First-principles data

When a Pca2_1 HfO2 (111) slab in vacuum (4 cation layers) (polar axis c, 1×2 cell, with 1 × (O²⁻ added on the positive face and O²⁻ taken off on the negative face) per 90 Å² cell) is calculated with one-shot HSE06 on r2SCAN+rVV10 orbitals and geometries (remark: not checked against measurements; the k-mesh can miss a band edge), the χ (bulk CBM, P⁺ surface) is 2.16 eV and the electron affinity of the P− face measured from the bulk EC is 1.80 eV.